Calculated properties

With PBE, we obtain for hafnium orthosilicate (#166) (+1.5% biaxial strain in the (0001) plane, other dimensions held) a ΔE vs. the undeformed cell of 7.260 meV atom⁻¹ and an average in-plane stress (σxx + σyy)/2 (tensile > 0) of 3.455 GPa.